DFT results

| Crystal | Space group | Case | Method | Remark | Conduction band minimum below the vacuum level [eV] |
|---|---|---|---|---|---|
| KClF2 (11-20) surface | #166 | 6.5 Å thin film | PBEsol | - | 3.06 |
| ordered Mg0.5Cd0.5S0.5Se0.5 (110) surface | #123 | 8.2 Å thin film | r2SCAN | - | 4.69 |
| CaZrO3 | - | (010)-oriented film, approximately 10 Å thick, indexed in the ordered unit cell, with Sr on the outermost Ca sites | HSE06 | - | 1.00 |
| Ti2PdS6 | #2 | isolated sheet, 1-layer | HSE12 | - | 4.99 |
| NbS2H | - | P_{S} center in a sheet, substituted fraction x = 1/18 | r2SCAN | doubtful | 6.34 |
| PtS2 | P63mc | sheet, 2 layers | rev-vdW-DF2 | doubtful | 5.01 |
| ordered Cs1.5Rb0.5NaAs (11-20) surface | #156 | 5.4 Å thin film | r2SCAN | - | 1.62 |
| Ga2Al2NP3 | R3m | (11-20) surface, 7.3 Å film | r2SCAN | - | 3.81 |
| BaCuSF (100) surface | #129 | 4.0 Å thin film | HSE06 | - | 2.28 |
| Ba2CdP2 | Cmc21 | (100) surface, 8.9 Å film | r2SCAN | - | 2.33 |
| NaAgN2O4 (100) surface | #43 | 3.8 Å thin film | HSE06 | - | 2.75 |
| Ga3N2P | Imm2 | (100) surface, 6.8 Å film | BEEF-vdW | - | 4.17 |